| Formula | Case | Functional | Remark | Mean electron affinity χ of the two faces, referenced to the bulk conduction band minimum [eV] |
|---|---|---|---|---|
| nonpolar o-phase (Pbcn) HfO<sub>2</sub> (011) film with 8 layers of metal ions and vacuum on both sides | indices based on a 4.9 × 5.7 × 5.2 Å unit cell, bare surfaces | HSE06 on r2SCAN+rVV10 geometries | not checked against measurements; the k-mesh can miss a band edge | 2.29 |
| freestanding (001)-oriented tetragonal Hf<sub>0.5</sub>Zr<sub>0.5</sub>O<sub>2</sub> (P42/nmc) thin film with a thickness of 6 cation layers | layered order with alternate Hf and Zr planes, 3.6 × 3.6 × 5.2 Å reference cell for indices, 1×2 in-plane repeat, no surface passivation | HSE06 on r2SCAN+rVV10 geometries | not checked against measurements; it may have no barrier to the lower form; only metastable; the k-mesh can miss a band edge | 3.00 |